DFT results

compound  symmetry  case  method  remark  γ_surf [J m⁻²]  experiment
Bi4CuSnIr7Se11  R3  (11-20) surface  r2SCAN+rVV10  may be polar  1.22  -
Tl2SnCl6 (thallium tin chloride)  Fm-3m, no. 225  (210) facet  r2SCAN  -  0.13  -
CaRh2Si2 (calcium rhodium silicide)  I4/mmm, no. 139  (103) facet  PBEsol  -  1.55  -
CrTc2C2 (chromium technetium carbide)  P63/mmc, no. 194  (10-13) facet, no spin  PBEsol  -  3.60  -
MgIr2O4 (magnesium iridium oxide)  Fd-3m, no. 227  (111) facet  r2SCAN  -  1.52  -
Fe3CoSi4 (iron cobalt silicide)  P31, no. 144  (10-12) facet  r2SCAN  -  2.30  -
Y2Mo4O15  P21/c  (111) surface  r2SCAN  -  0.53  -
Mg2NiZnGe2 (magnesium nickel zinc germanide)  P-4m2, no. 115  (100) facet, no spin  PBEsol  -  1.04  -
Hg2In4Pb3  P-3m1  (01-12) surface  r2SCAN  -  0.32  -
RuOsIr4Zn2Ga4Ge4  Pnn2  (013) surface  r2SCAN  may be polar  1.57  -
F2Ge (112)  P212121, no. 19  -  r2SCAN+D4  -  0.25  -
Cs2K3O  Immm  (103) surface  PBEsol  perhaps lowered by a distortion  0.07  -
GaP (gallium phosphide)  P63/mmc, no. 194  (11-21) facet  r2SCAN  -  0.10  GaP (F-43m): surface energy 2 J/m² (single crystal, (111) face, indentation bend fracture)
C3CsN3Ru (100)  Fm-3m, no. 225  -  r2SCAN+rVV10  may be polar  0.69  -
Ca7Li2S14Si4Sr4 (0001)  P-3m1, no. 164  -  r2SCAN+rVV10  -  0.26  -
As3Nb4Se (10-13)  P-6m2, no. 187  -  PBEsol  -  1.92  -
HoPt7Ge2 (holmium platinum germanide)  I4/mmm, no. 139  (118) facet  r2SCAN  -  1.52  -
AlAs3CdSi (102)  P21, no. 4  -  r2SCAN  -  0.60  -
wurtzite-derived Mg2N3Sb (100)  -  -  r2SCAN+rVV10  -  1.56  -
BeMg2P6Si3 (105)  I-42d, no. 122  -  r2SCAN  may be polar  0.96  -
Al4Mg2Mn2Mo3O16 (10-13)  P63mc, no. 186  -  r2SCAN  may be polar  1.46  -
PtS3Si (100)  C2/m, no. 12  -  r2SCAN+rVV10  -  0.17  -
NaBaBr3 (sodium barium bromide)  Pnma, no. 62  (001) facet  r2SCAN  -  0.20  -
CaN5OTa3 (100)  Ama2, no. 40  -  r2SCAN  -  1.25  -